Computed values

In-Ga-Zn oxide (amorphous, 3:2:1 metal atomic ratio), Ga atom (with a share of the trapped electrons; neighbours O at 1.87, 1.91 and 1.98 Å; nearest metal In at 2.68 Å; 1.53 Å from the defect) at an O vacancy (charge 0; the missing O was bonded to 2 In, 1 Ga and 1 Zn; nearest metals Ga at 1.5 Å, In at 2.1 Å, In at 2.6 Å, Zn at 2.9 Å and Zn at 3.0 Å) | DFT-r2SCAN (remark: such values missed their lab check; a learned potential made the glass) | quadrupole coupling C_Q of ⁷¹Ga 21.1 MHz | field-gradient asymmetry η 0.46
amorphous oxide of Ga and Zn in the atomic ratio 2:1, O atom (bonded to 3 Ga; 3.65 Å from the defect) at interstitial H (charge -1; as H on metal; nearest metals Ga at 1.7 Å, Zn at 1.8 Å, Ga at 2.2 Å, Zn at 3.0 Å and Ga at 3.1 Å) | DFT-r2SCAN (remark: such values missed their lab check; a learned potential made the glass; usually not the lowest form at this charge; the sign means little, as η is near 1) | quadrupole coupling C_Q of ¹⁷O 4.07 MHz | field-gradient asymmetry η 0.97
indium gallium zinc oxide (#10), complex of a substitutional W impurity at the In site and a substitutional Hf impurity at the In site (W_In–Hf_In), ordered cation sublattice, on the In site of 6 O neighbours (2.19 Å mean bond length) and the In site of 6 O neighbours (2.19 Å mean bond length), net spin 1 μB at +3, 2 μB at +2, in a metastable state at +3 | HISS (remark: the pair isn't bound at some charges; such barriers missed their lab check, and real ones can be far lower) | Marcus capture barrier (electron capture at charge +3) 0.02 eV | classical capture barrier from the configuration-coordinate curves (hole capture at charge +2) 0.83 eV | Marcus capture barrier (hole capture at charge +2) 0.67 eV
bilayer of GaSe-type GaInS2 (S-Ga-In-S from the bottom) on SnSe2 in AbC BccB stacking, stacking written from the bottom layer up, anion sites capitalized, lattice mismatch fully accommodated by strain | HSE06 on r2SCAN+rVV10 geometries (remark: not checked against measurements) | computed band gap 1.39 eV
OH-terminated α-cristobalite SiO₂(101) with 4.9 single Si-OH groups per nm², band of the O-H stretch of hydrogen-bonded OH bonded to Si (one mode per cell) at the reacting site before the step Ga-O-H* + HfCl4 → Ga-O-HfCl3* + HCl (earlier: GaMe3 binds at O-H and loses Me as CH4, then H2O replaces the grafted group's Me with OH, releasing CH4 (twice)), simulation cell of 1.6 nm² | rev-vdW-DF2 | mean length of the stretching bonds 0.984 Å
the reaction RuCp2* → Ru(cyclo[CCHCHCHCH])(Cp)* + H* on Ru(10-15) precovered with 8.9 O per nm², 1.69 nm² cell | optB88-vdW//rev-vdW-DF2 (remark: the same calculation in rev-vdW-DF2 missed its lab check on clean surfaces' barriers; the layer has a lower arrangement that the search missed; the layer rearranges into a higher form than its reference, and a lower one may exist; the search may have missed a lower arrangement of the layer; it binds differently on the clean surface) | energy of the transition state less that on the clean surface, both relative to the gas 1.84 eV
monoclinic HfO2 (P21/c), Lu on Hf's site next to W on Hf's site, in its lowest form at each charge | DFT-HSE06 (remark: the supercell may bias an open shell's anisotropy; not checked against measurements) | transition level above the valence band top at a hydrostatic volume change of -1.5% (0/-1) 3.768 eV | transition level above the valence band top at a hydrostatic volume change of +1.5% (0/-1) 3.677 eV | transition level above the valence band top at -2% biaxial strain in the (001) plane (0/-1) 3.910 eV | transition level above the valence band top at +2% biaxial strain in the (001) plane (0/-1) 3.578 eV | transition level above the valence band top at -1% strain under uniaxial stress along [100] (0/-1) 3.770 eV | transition level above the valence band top at +1% strain under uniaxial stress along [100] (0/-1) 3.657 eV
N on Si's site with added H near the interface of SiO2 on Si0.75Ge0.25(001) strained to Si, Si₀.₇₅Ge₀.₂₅ side of interface 1, d = 8.1 Å | DFT-HSE06 (remark: one site in one model; one charge is only metastable; the passivant doesn't stay bonded at the defect; this method missed its lab check) | transition level above valence band of Si0.75Ge0.25 (+1/0) -0.38 eV
monoclinic zirconium(IV) oxide, complex of a substitutional N impurity at the O site and a substitutional Ge impurity at the Zr site (N_O–Ge_Zr), ground-state configuration in each charge state | DFT-HSE06 (remark: its two charges lie on unlike sites or axes; a charge isn't stable at this strain; not checked against measurements) | transition level above the valence band top at +2% biaxial strain in the (001) plane (+1/-1) 2.155 eV
migration of hafnium in the plane of the coincidence interface between Ir(111) and the Ti-terminated (111) face of TiN, 16:13 coincidence cell, rotation angle 13.9°, TiN strained by 0.8% and 0.8% | DFT-r2SCAN (remark: this method missed its lab check; an idealized interface; metastable, as the host can rebuild around the defect) | migration barrier of the pair of substitutional Hf and a vacancy on Ir sites (along [-101]) 2.72 eV | migration barrier of the pair of substitutional Hf and a vacancy on Ir sites (along [1-21]) 2.72 eV
Ga2O3 (R-3c), corundum-type structure, in tension along [0001], other stresses relaxed | DFT-r2SCAN | transverse strain (perpendicular to the load and to [2-1-10], at 1% tensile strain) -0.2 % | transverse strain (perpendicular to the load and to [2-1-10], at 2.5% tensile strain) -0.6 % | transverse strain (perpendicular to the load and to [2-1-10], at 5% tensile strain) -1.1 % | transverse strain (perpendicular to the load and to [2-1-10], at 7.5% tensile strain) -1.5 % | transverse strain (perpendicular to the load and to [2-1-10], at 10% tensile strain) -1.9 %
O vacancy near the a-Al₂O₃/ZnO(112̄0) interface, ZnO side of interface 2, depth 5.6 Å, 4 Zn first neighbours | DFT-HSE06 (remark: one site in one model; this method missed its lab check) | isotropic Zn-67 hyperfine coupling of the atom with the most spin (charge state +1) 86.1 MHz
ordered Hf₀.₅Zr₀.₅O₂ (#7), complex of a substitutional Sr impurity at the Hf site and a substitutional C impurity at the O site (Sr_Hf–C_O), polar orthorhombic phase, Hf and Zr in alternate (001) planes, charge -1, at a 3-fold site of O, C1 symmetry, local vibrational mode: the highest of 2, mainly a stretch of O-C | DFT-r2SCAN | share of the mode's kinetic energy (on the defect's C) 0.58 | share of the mode's kinetic energy (on an O 1.47 Å from the defect's C) 0.40
Pt_4 on a bare (110)-oriented rutile TiO₂ substrate, most favorable adsorption geometry found, cluster unreacted with the surface | HSE06+D3(BJ)//r2SCAN+rVV10 (remark: the same calculation in r2SCAN+rVV10 missed its lab check; depends on the slab's thickness) | binding energy per atom against isolated adatoms (positive if bound) 1.44 eV | binding energy per atom against free atoms (positive if bound) 3.72 eV | energy to split into adsorbed clusters of 2 and 2 atoms 2.66 eV
4H-carborundum, complex of a substitutional Be impurity at the Si site and a substitutional B impurity at the Si site (Be_Si–B_Si), ground-state configuration in each charge state | DD-r2SCAN (remark: not checked against measurements) | relaxation volume (charge 0) -5.5 Å³ | slope of the formation energy with tensile biaxial strain in the (001) plane (charge 0) 197 meV/% | slope of the formation energy with tensile strain under uniaxial stress along [100] (charge 0, minimum over orientations) 29 meV/% | slope of the formation energy with tensile strain under uniaxial stress along [100] (charge 0, maximum over orientations) 125 meV/%
aluminium nitride, complex of a substitutional Hf impurity at the Al site and a substitutional Be impurity at the Al site (Hf_Al–Be_Al), ground-state configuration in each charge state | DD-r2SCAN (remark: not checked against measurements) | relaxation volume (charge -1, Fermi level at the valence band top) 5.1 Å³ | relaxation volume (charge -1, Fermi level at the conduction band bottom) -1.9 Å³ | slope of the formation energy with tensile biaxial strain in the (001) plane (charge -1, Fermi level at the valence band top) -265 meV/% | slope of the formation energy with tensile strain under uniaxial stress along [100] (charge -1, Fermi level at the valence band top, minimum over orientations) -104 meV/% | slope of the formation energy with tensile strain under uniaxial stress along [100] (charge -1, Fermi level at the valence band top, maximum over orientations) -87 meV/%
H at an O vacancy site in amorphous Sn Zn oxide with Sn and Zn in the atomic ratio 2:1, charge 0, H coordinated by 2 Zn (1.71 Å, 1.78 Å), nearest-neighbour O of H at 2.76 Å | DFT-r2SCAN (remark: a learned potential made the glass) | Bader charge of H -0.39 e
interstitial H near the interface of amorphous Al2O3 on monolayer MoS2, 0.4 Å into the monolayer MoS2 from interface 1, bonded to 1 O at charge +1, bonded to 1 S at charge -1, Fermi level at the VBM of monolayer MoS2, against H2 molecules | r2SCAN+rVV10 (remark: one site in one model; not checked against measurements) | formation energy (charge -1) 3.03 eV
amorphous oxide of Ga and Zn in the atomic ratio 1:1, H that isn't a hydroxyl's at an O vacancy holding one H (charge 0; with one electron trapped on metals) | DFT-r2SCAN (remark: not checked against measurements; a learned potential made the glass; such forms are almost never the stable ones; some sites may ionize in a larger cell; some sites aren't minima in HSE06) | isotropic ¹H hyperfine coupling (mean over the 12 sites where it's bonded to 1 Ga and 1 Zn) 71 MHz | isotropic ¹H hyperfine coupling (mean over the 9 sites where it's bonded to 2 Zn) 59 MHz
TiN(111), with a full layer of NH in the places of the next N, one impact of a neutral 25 eV Ar atom, incident along the normal, on a line that passes 1.44 Å from H 1.0 Å above the top and 1.54 Å from H 1.0 Å above the top, slab temperature 0 K, depth below the host's uppermost atom (above it counts as negative) | r2SCAN molecular dynamics (remark: one trajectory, not a mean) | kinetic energy of the projectile (at 65.3 fs) 0.97 eV | kinetic energy of the projectile (at 107.3 fs) 2.87 eV | kinetic energy of the projectile (at 123.8 fs) 3.38 eV | kinetic energy of the projectile (at 138.8 fs) 3.70 eV | kinetic energy of the projectile (at 168.3 fs) 3.79 eV
decomposition of chemisorbed or physisorbed CH₂CHCCH to surface-bound CH₂CHCC and H on Si/Ti-terminated Ti₅Si₃(0001) | harmonic transition-state theory on r2SCAN+rVV10//rev-vdW-DF2 (remark: the same calculation in rev-vdW-DF2 missed its lab check on barriers; run without spin, with rev-vdW-DF2's change with spin added; the program warned about an electronic state) | log10 of the forward rate constant in s⁻¹ (200 °C) -1.0 | log10 of the forward rate constant in s⁻¹ (300 °C) 1.5 | log10 of the forward rate constant in s⁻¹ (400 °C) 3.3 | log10 of the backward rate constant in s⁻¹ (300 °C, per site at unit coverages) -3.5 | log10 of the reaction probability per collision from the gas (300 °C) 0.0
bixbyite diindium trioxide, substitutional N impurity at the O site (N_O), charge +2, spin 1/2, about C1 symmetry, nucleus: O with 4 In at 2.09 to 2.29 Å, 3.23 Å from the atom with the most spin | PBEsol on HSE06 geometries | isotropic ¹⁷O hyperfine coupling a -6.89 MHz | axial ¹⁷O hyperfine coupling b (A∥ = a + 2b) -5.13 MHz | quadrupole coupling eQVzz/h of ¹⁷O -1.33 MHz | net spin on the atom (in its Voronoi cell) 0.032 electrons
pristine Cu(110), ordered monolayer of the thiol C6H6S (R-SH → RS* + ½ H2, R = phenyl) | optB88-vdW on rev-vdW-DF2 geometries (remark: not checked against measurements; without the metal adatoms that real thiolates bind; a thicker slab binds a little more weakly; a small difference, which magnifies errors) | reaction energy per added molecule (on going from 3.72 to 4.46 per nm², negative if favourable) -1.3 eV
CC(O)CHC(C)O* on Al/Cu-terminated η2-CuAl(001), Miller indices in the b < c < a setting | rev-vdW-DF2 | net Bader charge on the adsorbate -4.33 e | work function change on adsorption (one adsorbate per 1.23 nm²) 0.48 eV | highest harmonic wavenumber of the adsorbate 3038 cm-1
O-vacancy–2H complex near the interface of an Al₂O₃ overlayer on Al₀.₂₅Ga₀.₇₅N(0001), 0.8 Å inside the a-Al₂O₃ layer, measured from interface 1 with the Ga-face (0001) of Al₀.₂₅Ga₀.₇₅N | DFT-HSE06 (remark: one site in one model; a nearby site is lower; a lower state of another sort isn't counted; a lower structure may be missing; not checked against measurements) | passivation reaction energy (negative if exothermic) exchanging atoms with H2 molecules (Fermi level at mid-gap of Al0.25Ga0.75N) -0.21 eV
ZrSiO4 (I41/amd), La on Zr's site next to a vacancy of O, charge -2, spin 1/2, about Cs symmetry, nucleus: O with 1 Si at 1.72 Å and 2 Zr at 2.08 to 2.21 Å, 4.37 Å from the atom with the most spin, mean of 2 alike | DFT-HSE06 | isotropic ¹⁷O hyperfine coupling a -21.6 MHz | axial ¹⁷O hyperfine coupling b (A∥ = a + 2b) -1.87 MHz | net spin on the atom (in its Voronoi cell) 0.015 electrons | net s spin on the atom (in its PAW sphere) 0.002 electrons | net p spin on the atom (in its PAW sphere) 0.007 electrons
the aqueous cleavage of the Ge-Si bond of Ge(OH)F2-SiH3 (a cluster model of SiGe) by water, 3 further explicit waters, in pure water, an alternative to the lowest path found, associative path | r2SCAN-D4/SMD//B3LYP-D4 (remark: this method missed its lab check; rough, as a constrained structure stands in for a saddle; ωB97M-V's barriers for Ge and SiGe are far above those from measured etch rates) | Gibbs energy barrier at 25 °C (largest rise from the reactants or any minimum reached first) 177.8 kJ/mol
α-aluminum(III) oxide, substitutional As impurity at the Al site (As_Al), N↑ − N↓ equivalent to 0 μB at q = 0 and 1 μB at q = -1 | HISS (remark: such values missed their lab check) | emission width at 0 K (hole capture at charge -1) 0.61 eV
the reaction Al(CH3CH(CH2)CH3)3* → Al(CH3CH(CH2)CH3)2* + CH3CH(CH2)CH3* on Al-terminated θ-CuAl2(001) precovered with 1.1 iPr-amd per nm², 1.83 nm² cell, iPr-amd: N,N'-diisopropylacetamidinate | RPBE//rev-vdW-DF2 (remark: an adsorbed state may be short-lived; the layer rearranges into a higher form than its reference, and a lower one may exist; the barrier may be far too high, as the top wasn't joined to the reactant; no saddle, as the path falls straight to the products; the reactant is unbound in this method, so this means little) | energy of the proposed path's top above the adsorbed reactant 1.39 eV
zinc monoxide, complex of a substitutional N impurity at the O site and a substitutional Cu impurity at the Zn site (N_O–Cu_Zn), charge +3, spin 1/2, about Cs symmetry, nucleus: Cu with 2 O at 1.81 Å and 1 N at 1.88 Å, part of the defect, 1.88 Å from the atom with the most spin | r2SCAN on HSE06 geometries (remark: may be spin-contaminated) | net spin on the atom (in its Voronoi cell) -0.168 electrons
Al₂O₃ on In₀.₅Ga₀.₅As(001) (cation-term.), O atom (bonded to 3 Al at 1.75 to 1.86 Å; 1.6 Å from the defect's centre; 2.2 Å into the amorphous Al2O3 from the interface) at an O vacancy (charge 0; 1.7 Å into the amorphous Al2O3 from the interface) in a stack | r2SCAN ΔSCF on HSE06 geometries (remark: atoms' shifts narrowly missed their lab check; one small model of the interface; the alloy is an ordered stand-in; includes a wider rearrangement of the stack; its carriers may lie in a trap of the stack's own) | core-level O 1s binding-energy shift (relative to the same atom without the defect) 2.46 eV
Sb_2O≡Ga• centre near the interface of Al₂O₃ on Ga-terminated GaSb(001), 0.2 Å into the GaSb from interface 1, the upper cation-terminated (001) face of GaSb against Al2O3, total charge 0, reaction: Ga• + H2O → Ga-OH + H | DFT-HSE06 (remark: one path at one site in one model; the released atom ends up bonded, not free; the products have a lower arrangement; not checked against measurements) | energy of the final state relative to the neutral dangling bond alone and H2O in the gas -0.06 eV